First-principles data

Task: estimate the r2SCAN result for Pt$_{3}$Ni$_{4}$Ge$_{4}$ (P3m1, No. 156) (uniaxial [0001] strain of +2.4%).
Answer: density of states within about 0.4 eV of the Fermi energy 0.408 states/eV per atom, ΔE vs. the undeformed cell 2.266 meV/atom and axial stress under uniaxial loading (tensile positive) 2.093 GPa

Q: What does PBEsol give for ordered Zr$_{1.5}$Ti$_{1.5}$CN$_{2}$ (Pmm2, No. 25) (uniaxial [010] strain of +1.2%)?
A: The density of states within about 0.4 eV of the Fermi energy is 0.334 states/eV per atom, the ΔE vs. the undeformed cell is 2.399 meV/atom and the axial stress under uniaxial loading (tensile positive) is 5.755 GPa.

Q: What does MS-PBEl give for ZrPt$_{3}$Se$_{6}$Te$_{2}$ (P3m1, No. 156)?
A: The density of states within about 0.4 eV of the Fermi energy is 0.282 states/eV per atom.

Q: What does r2SCAN give for Ca$_{2}$Ni$_{6}$Cu$_{3}$Ag (Imm2, No. 44) (uniaxially strained by +1.5% along [001], zero transverse strain)?
A: The density of states within about 0.4 eV of the Fermi energy is 0.964 states/eV per atom, the ΔE vs. the undeformed cell is 1.734 meV/atom and the axial stress under uniaxial loading (tensile positive) is 2.661 GPa.